Simulation summary

r2SCAN ΔSCF on r2SCAN+rVV10 geometries gives a surface Ta atom (bonded to 10 Ta, and to N and 2 F of the adsorbate; 0.2 Å above the adsorbate-free surface's top heavy atom) beside reacted NF3 (split into N (on Ta) and 3 × F (on Ta)) on bare Ta(110) surface (0.81 nm⁻² coverage) (remark: its lab check passed, but had no case like this; other products may be lower) a core-level Ta 4f7/2 binding energy (from the Fermi level, calibrated to one measured line) of 22.77 eV, a core-level Ta 4f7/2 binding-energy shift (relative to the substrate's own line) of 1.21 eV, an initial-state part of the Ta 4f7/2 shift (relative to the substrate's own line) of 1.23 eV and a final-state (screening) part of the Ta 4f7/2 shift (relative to the substrate's own line) of -0.02 eV.